Calculated properties

reaction TaHF<sub>2</sub>(g) → TaF<sub>2</sub>(g) + H(g); CCSD(T)//ωB97X-D3(BJ) (remark: not checked against measurements; a ground state's spin is unsure); 0 K bond dissociation energy 3.13 eV
Rh–PF<sub>3</sub> bond cleavage in gas-phase Rh(PF<sub>3</sub>); ωB97M-V//ωB97X-D3(BJ) (remark: not checked against measurements; a ground state's spin is unsure; an atom's spin-orbit lowering may be too small); 0 K bond dissociation energy 2.27 eV
gas-phase dissociation MoO(OEt) → MoO + OEt; ωB97M-V//ωB97X-D3(BJ) (remark: not checked against measurements; a structure keeps a stray imaginary mode); 0 K bond dissociation energy 4.45 eV
removal of CO from gaseous AuCl(CO) to leave AuCl; CCSD(T)//ωB97X-D3(BJ) (remark: not checked against measurements); 0 K bond dissociation energy 2.27 eV
gas-phase dissociation SiH2(OMe)2 → SiH(OMe)2 + H; ωB97M-V//ωB97X-D3(BJ) (remark: not checked against measurements); 0 K bond dissociation energy 4.06 eV
reaction RuH<sub>2</sub>(CO)<sub>4</sub>(g) → RuH(CO)<sub>4</sub>(g) + H(g); r²SCAN-D4//ωB97X-D3(BJ) (remark: not checked against measurements); 0 K bond dissociation energy 2.96 eV
reaction TiF(OH)(g) → Ti(OH)(g) + F(g); PBE0-D3(BJ)//ωB97X-D3(BJ) (remark: not checked against measurements; a ground state's spin is unsure); 0 K bond dissociation energy 6.43 eV
the gas-phase dissociation FeF(CO)4 → Fe(CO)4 + F; B2GP-PLYP-D3(BJ)//ωB97X-D3(BJ) (remark: not checked against measurements; a ground state's spin is unsure; spin-contaminated); 0 K bond dissociation energy 3.76 eV
reaction HfF<sub>2</sub>(OH)<sub>2</sub>(g) → HfF(OH)<sub>2</sub>(g) + F(g); B2GP-PLYP-D3(BJ)//ωB97X-D3(BJ) (remark: not checked against measurements); 0 K bond dissociation energy 6.93 eV
gas-phase dissociation NHtBu → NtBu + H, parent molecule: tert-butylaminyl radical; CCSD(T)//ωB97X-D3(BJ) (remark: not checked against measurements); 0 K bond dissociation energy 3.64 eV
removal of SH from gaseous AsH<sub>2</sub>(SH) to leave AsH<sub>2</sub>; CCSD(T)//ωB97X-D3(BJ) (remark: not checked against measurements); 0 K bond dissociation energy 2.51 eV
the gas-phase dissociation Zr(NH2)3 → Zr(NH2)2 + NH2; PBE0-D3(BJ)//ωB97X-D3(BJ) (remark: not checked against measurements; a ground state's spin is unsure); 0 K bond dissociation energy 4.44 eV
gas-phase dissociation Bi(vinyl)3 → Bi(vinyl)2 + C2H3; CCSD(T)//ωB97X-D3(BJ) (remark: not checked against measurements); 0 K bond dissociation energy 2.40 eV
gas-phase dissociation AlCl(NHMe) → AlCl + NHMe; r²SCAN-D4//ωB97X-D3(BJ) (remark: not checked against measurements); 0 K bond dissociation energy 2.30 eV
gas-phase dissociation Ga(CH2SiMe3)Cl2 → Ga(CH2SiMe3)Cl + Cl; r²SCAN-D4//ωB97X-D3(BJ) (remark: not checked against measurements); 0 K bond dissociation energy 4.33 eV
reaction HC<sub>3</sub>N(g) → NCCC(g) + H(g), parent molecule: cyanoacetylene; ωB97M-V//ωB97X-D3(BJ) (remark: not checked against measurements); 0 K bond dissociation energy 5.92 eV